First-principles data

[DFT-PBEsol] ordered Hf0.5Zr1.5Pd (P4mm): volume per atom = 19 A^3/atom